Task: estimate the DFT-r2SCAN result for SrPt2Ge2 in I4/mmm.
Answer: formation energy from the elements -0.8 eV atom⁻¹

Task: estimate the DFT-r2SCAN result for SnNb2Ta in Ama2, #40.
Answer: formation energy from the elements -0.2 eV atom⁻¹

Task: estimate the r2SCAN+rVV10 result for Bi2SnCuCo3Zr3 in P3m1, #156.
Answer: formation energy from the elements -0.3 eV atom⁻¹

Q: What does DFT-r2SCAN give for Ca2La(O2)2F3 in Cmcm?
A: The formation energy from the elements is -3.1 eV atom⁻¹.

Task: estimate the DFT-r2SCAN result for Sc3SiTe2 in P-3m1, #164.
Answer: formation energy from the elements -1.2 eV atom⁻¹

Task: estimate the DFT-HSE06 result for TiSi2O6 in C2/c, #15.
Answer: formation energy from the elements -3.0 eV atom⁻¹

Q: What does DFT-PBEsol give for Pt3ScB in Cmm2, #35?
A: The formation energy from the elements is -0.8 eV atom⁻¹.

Task: estimate the r2SCAN+rVV10 result for In3AsSe6 in P-1, #2.
Answer: formation energy from the elements -0.5 eV atom⁻¹

Task: estimate the r2SCAN+rVV10 result for InCdAc in P63mc, #186.
Answer: formation energy from the elements -0.6 eV atom⁻¹

Q: What does DFT-r2SCAN give for molybdenum tetraboride (MoB4) in P63/mmc, #194?
A: The formation energy from the elements is -0.3 eV atom⁻¹.

Q: What does HSE06+D3 give for Na2MgSi in P63/mmc?
A: The formation energy from the elements is -0.1 eV atom⁻¹.

Task: estimate the r2SCAN+U result for V2Mo3O14 in C2.
Answer: formation energy from the elements -2.0 eV atom⁻¹

Q: What does r2SCAN+rVV10 give for Zn3Ge2Te5 in Cm, #8?
A: The formation energy from the elements is -0.3 eV atom⁻¹.

Q: What does DFT-r2SCAN give for Re2Mo10ThPbSe4S12 in P-1, #2?
A: The formation energy from the elements is -0.9 eV atom⁻¹.

Q: What does DFT-r2SCAN give for Sn19Zn4Sr4 in I-43m, #217?
A: The formation energy from the elements is -0.2 eV atom⁻¹.

Task: estimate the DFT-r2SCAN result for Be2Mo2C3 in P63/mmc, #194.
Answer: formation energy from the elements -0.2 eV atom⁻¹

Task: estimate the DFT-r2SCAN result for chalcopyrite ZnSnN2 in I-42d.
Answer: formation energy from the elements -0.1 eV atom⁻¹

Task: estimate the DFT-r2SCAN result for Al2GaNi2 in P-3m1, #164.
Answer: formation energy from the elements -0.6 eV atom⁻¹

Task: estimate the DFT-r2SCAN result for Be8Ni4Co in R-3m, #166.
Answer: formation energy from the elements -0.3 eV atom⁻¹

Q: What does DFT-r2SCAN give for SrCa2O3 in P-3m1?
A: The formation energy from the elements is -3.1 eV atom⁻¹.

Q: What does DFT-r2SCAN give for Fe2Mn2AsSe2 in P21/m, #11?
A: The formation energy from the elements is -0.5 eV atom⁻¹.

Task: estimate the DFT-r2SCAN result for Y2Pt3Al5 in Cmc21.
Answer: formation energy from the elements -1.1 eV atom⁻¹

Task: estimate the HSE06+D3 result for Bi2SrTe4 in R-3m, #166.
Answer: formation energy from the elements -0.7 eV atom⁻¹

Task: estimate the r2SCAN+U result for VWO4 in Pnc2.
Answer: formation energy from the elements -2.3 eV atom⁻¹